Simulation summary

LDA run on monoclinic Ga4AuCu3Sc4 (Pm) (remark: doubtful: it includes the strain energy of another functional's geometry) finished: energy relative to the composition-weighted average of ScCuGa and ScAuGa in their Pnma forms = 6.224 meV per atom